Simulation summary

formula & system & theory & remark & result \\
\hline
loss of F⁻ from TiHF₂ on gas-phase electron attachment to leave neutral TiHF & - & PBE0-D3(BJ)//ωB97X-D3(BJ) & not checked against measurements & thermochemical threshold energy at 0 K 3.02 eV \\
amorphous HfO₂ (6.7 F nm⁻²) & ligand transfer F* + NbCl5 → Cl* + NbFCl4, which hands Cl to a top Hf atom (originally bonded to 5 F and 1 O), 1.19 nm² supercell & HSE06-D3(BJ)//r²SCAN+rVV10 & r2SCAN+rVV10 missed its lab check on barriers; a higher saddle may lie on the way; a lower path may exist; one patch of a glass that a learned potential made; the barrier may be largely the molecule's release from another site; the ligand ends on another atom; the surface is metastable, as it has a lower form & overall barrier (largest rise from any state to a later one, desorption included) 1.66 eV \\